{"compound": "NbVMo3 (001)", "space_group": "#63", "system": "8.8 Å film", "method": "SG4", "density of states N(E) averaged over approximately E_F ± 0.2 eV [states/eV per atom]": 0.781}
{"compound": "CsMnBiCl6 (11-20)", "space_group": "#149", "system": "10.2 Å film", "method": "HISS", "remark": "doubtful: it includes the strain energy of another functional's geometry", "specific surface energy [J/m^2]": 0.2}
{"compound": "Mg5IrPd4", "space_group": "#123", "method": "DFT-r2SCAN", "density of states N(E) averaged over approximately E_F ± 0.4 eV [states/eV per atom]": 0.296}
{"compound": "Zr2Si", "space_group": "#140", "system": "Ti-for-Si substitution, 1 in 8", "method": "DFT-HSE06", "density of states N(E) averaged over approximately E_F ± 0.4 eV [states/eV per atom]": 0.560}
{"compound": "Ca2RhZn3", "space_group": "#194", "method": "r2SCAN+SOC", "density of states N(E) averaged over approximately E_F ± 0.4 eV [states/eV per atom]": 0.485}
{"compound": "AgNCO", "space_group": "#11", "system": "neutral C-on-N antisite, 32-atom cell", "method": "r2SCAN+D4", "calculated largest energy gap near the Fermi level [eV]": 1.822, "calculated ε(lowest unoccupied) − ε(highest occupied) [eV]": 0.527}
{"compound": "Fe2Zr3Si4 (010)", "space_group": "#12", "system": "7.8 Å film", "method": "DFT-PBEsol", "specific surface energy [J/m^2]": 2.4}
{"compound": "D024 TiPt3", "system": "Bi-for-Pt substitution (site 1 of 2), 1 in 24", "method": "DFT-r2SCAN", "substitutional energy [eV]": 3.1}